Simulation summary

Formula & Case & Functional & Bader net atomic charge (NAC) of Li [e] & Total Bader charge of the ligands [e] & Outward displacement of the Li atom [Å] & Smallest bond length linking the lithium atom to the surface [Å] & Number of surface bonds retained by the Li atom \\
\hline
LiF(100) & top Li atom (originally bonded to 5 F) carrying 1 hfac (the surface has 1 F fewer), cell area 1.18 nm² & r2SCAN+rVV10 & 0.92 & -0.95 & 0.37 & 1.93 & 4 \\